First-principles data

We ran HSE06 on GaPdF6 [P-1, #2] and found that its calculated minimum direct energy gap is 2.77 eV.
We ran HSE06 on C2H6KN4O4P [Fdd2, #43] and found that its calculated minimum direct energy gap is 7.01 eV and its calculated band gap including spin-orbit coupling is 6.97 eV.
We ran HSE06 on CoCdPbO4 [Imma, #74] and found that its calculated minimum direct energy gap is 0.98 eV and its calculated band gap including spin-orbit coupling is 0.93 eV.
We ran HSE06 on ScPbCsF6 [P312, #149] and found that its calculated minimum direct energy gap is 6.43 eV, its calculated band gap including spin-orbit coupling is 5.79 eV and its calculated smallest direct gap including spin–orbit coupling (SOC) is 5.90 eV.
When RbLi2PuCl6 [R-3] is calculated with HSE06, the calculated minimum direct energy gap is 3.68 eV.
When TaScSr2S6 [P21/c, #14] is calculated with HSE06, the calculated minimum direct energy gap is 1.73 eV, the calculated band gap including spin-orbit coupling is 1.63 eV and the calculated smallest direct gap including spin–orbit coupling (SOC) is 1.63 eV.
When Fe(NO3)3·5H2O [P-1, #2] is calculated with HSE06, the calculated minimum direct energy gap is 3.40 eV.
When C28H32NiP2S2 [P-1, #2] is calculated with HSE06, the calculated minimum direct energy gap is 3.29 eV and the calculated band gap including spin-orbit coupling is 3.29 eV.